rSCAN gives B₃N₂P in No. 119 a cell volume per atom of 7.6 Å3/atom.

GGA-PBEsol predicts that Au₂AgPdIn₂ in No. 115 has a cell volume per atom of 20.7 Å3/atom.

GGA-PBEsol predicts that Cd₂AsCl in No. 122 has an E_form of -0.40 eV per atom.

SevenNet-0 (machine-learned potential) gives La₂Co₃AgSi₄ in No. 21 a Hill-averaged shear modulus GH of 34.82 GPa, a polycrystalline Young's modulus (Hill) of 94.75 GPa, a maximum zone-centre vibrational frequency of the computational cell of 354.9 cm^-1, a Voigt-Reuss-Hill Poisson ratio ν_VRH of 0.360, a polycrystalline longitudinal elastic wave velocity vl of 4.928 km s⁻¹ and a transverse sound velocity vt of the polycrystalline aggregate of 2.303 km s⁻¹.

SevenNet-l3i5 (machine-learned potential) gives Y₂HfNiCu₂Al₃ in No. 38 an E_form of -0.51 eV per atom.

optB86b-vdW gives ZnTiO₃ in No. 36 (+3% uniaxial strain along [010], other dimensions held) a computed bandgap energy of 2.34 eV. Experiment gives unstrained ZnTiO3 (R-3) a band gap of 3.1 eV.

PET-OMAD-S (machine-learned potential) predicts that SiSn in No. 186 has a softest optical mode frequency at q = 0 (negative if unstable) of 26.29 cm^-1.

r2SCAN meta-GGA gives Al2B2N2SbAs in Cm (on the lattice of Ga2B2N2SbAs) (remark: without LO-TO splitting) a highest-frequency Γ mode without LO–TO splitting of 787 cm^-1.

HSE06 hybrid DFT predicts that RuNiCuGa in F-43m has a density of states within about 0.2 eV of the Fermi energy of 0.642 states/eV per atom and an average vF of 4.929 10⁵ m/s.

r2SCAN+D3(BJ) gives Lu₈Si₅C in No. 82 a cell volume per atom of 20.8 Å3/atom.

r2SCAN+SOC gives La4Se3S3 in Pmc21 a computed bandgap energy of 1.14 eV.

SevenNet-0 (machine-learned potential) gives K₂TiTeO₆ in No. 225 an E_form of -1.91 eV per atom.